Simulation summary

Ti2Cu3Al in Cmmm, (100) surface, 8.3 Å film by EAM (force field) -> surface energy per unit area 1.4 J m-2
Pd3CuZn in Cmcm, (001) surface plane, 8.1 Å film by HSE06 (remark: doubtful: it includes the strain energy of another functional's geometry) -> surface energy per unit area 1.4 J m-2
RbKPtTe2 in Imm2, (100) surface plane, 8.0 Å film by PBEsol -> surface energy per unit area 0.7 J m-2
Pd3Sn in I4/mmm, (100) surface plane, 6.1 Å film by SOGGA (remark: doubtful: it includes the strain energy of another functional's geometry) -> surface energy per unit area 1.7 J m-2
CrRh3 in P6_3/mmc, (0001) surface plane, 6.3 Å film by PET-OMat-S (machine-learned potential) -> surface energy per unit area 2.2 J m-2
TaPt3Ni in C2/c, (110) surface plane, 8.5 Å film by HSE06 (remark: doubtful: it includes the strain energy of another functional's geometry) -> surface energy per unit area 2.4 J m-2
Fe2Co3Pt5 in P4/mmm, (110) surface plane, 7.6 Å film by PET-OMat-S (machine-learned potential) -> surface energy per unit area 2.2 J m-2
GaBiTe2 in R-3m, (10-10) surface plane, 3.8 Å film by PBEsol -> surface energy per unit area 0.4 J m-2
TaNbC2 in I41/amd, (101) surface, 11.9 Å film by PBEsol -> surface energy per unit area 2.6 J m-2
ScNiSn in F-43m, (110) surface plane, 10.8 Å film by r2SCAN+rVV10 (remark: doubtful: it includes the strain energy of another functional's geometry) -> surface energy per unit area 1.5 J m-2
Cs2KIrH6 in Fm-3m, (110) surface plane, 6.2 Å film by PBEsol -> surface energy per unit area 0.3 J m-2
scandium tantalate (ScTaO4) in Pmn2_1, (100) surface plane, 7.8 Å film by rMS-RPBEl (remark: doubtful: it includes the strain energy of another functional's geometry) -> surface energy per unit area 0.4 J m-2
beta-LiSn, (001) surface plane, 4.3 Å film by r2SCAN -> surface energy per unit area 0.5 J m-2
ScRhCoIn in F-43m, (110) surface plane, 4.4 Å film by r2SCAN+rVV10 -> surface energy per unit area 1.8 J m-2
VPt7 in I4/mmm, (100) surface plane, 5.8 Å film by PET-OMat-S (machine-learned potential) -> surface energy per unit area 2.1 J m-2
TiVN in P4/nmm, (100) surface, 6.0 Å film by PBEsol -> surface energy per unit area 3.0 J m-2
BaPdNiGa in R3m, (11-20) surface plane, 4.3 Å film by vdW-DF-cx (remark: doubtful: it includes the strain energy of another functional's geometry) -> surface energy per unit area 1.1 J m-2
In2VO5 in Cmcm, (010) surface plane, 10.7 Å film by HISS (remark: doubtful: it includes the strain energy of another functional's geometry) -> surface energy per unit area 1.3 J m-2
YBiO3 in R-3, (0001) surface plane, 19.7 Å film by SevenNet-l3i5 (machine-learned potential) -> surface energy per unit area 1.0 J m-2
Cu4GaTe5 in R3m, (11-20) surface plane, 4.2 Å film by optB88-vdW (remark: doubtful: it includes the strain energy of another functional's geometry) -> surface energy per unit area 0.4 J m-2
AuCu2InSn4 in P-3m1, (10-10) surface plane, 11.3 Å film by r2SCAN -> surface energy per unit area 0.6 J m-2
Co2NiAl in I-4m2, (100) surface plane, 9.1 Å film by PBEsol -> surface energy per unit area 2.6 J m-2
Zr2AlSi2 in C2/c, (010) surface plane, 5.2 Å film by PET-OMAD-S (machine-learned potential) -> surface energy per unit area 1.8 J m-2
Sc4PtAu2Zn in R-3m, (11-20) surface plane, 11.7 Å film by PET-OMat-S (machine-learned potential) -> surface energy per unit area 1.1 J m-2